At the r2SCAN level, Ti<sub>3</sub>Zn in Pm-3n, cubic shows a computed band gap of 0.00 eV. According to LDA, FeCr2S4 in C2/m (-2.4% biaxial strain in the (001) plane) has a computed band gap of 0.00 eV. At the DD-r2SCANH level, SrZn<sub>2</sub>F<sub>6</sub> in C2/m, monoclinic (+2.4% biaxial strain parallel to (001), zero out-of-plane strain) shows a computed band gap of 10.58 eV. According to HSE06, Al<sub>4</sub>Si in I4/m, tetragonal has a computed band gap of 0.00 eV.